First-principles data

wurtzite gallium nitride (space group P63mc), nearest-neighbor Li_{Ga}–Sn_{Ga} pair, charge -1, Cs symmetry, local vibrational mode: the 6th highest of 9, mainly a stretch of N-Li, in a phonon gap; r²SCAN; normalized kinetic energy distribution (KED) weight in the mode for a neighboring N atom 2.03 Å away from the defect's Li: 0.49; fraction of the mode's kinetic energy localized on the defect's Li atom: 0.21; fractional contribution to the mode's kinetic energy from the larger contributor of 2 nitrogen atoms 2.00 Å from the defect's lithium: 0.04; kinetic energy distribution (KED) fraction for the more weakly contributing of 2 N atoms located 2.00 Å from the defect Li: 0.04; normalized kinetic energy distribution (KED) weight in the mode for a neighboring N atom 2.04 Å away from the defect's Li: 0.04; modal KE fraction (nearby Ga, higher value of 2): 0.02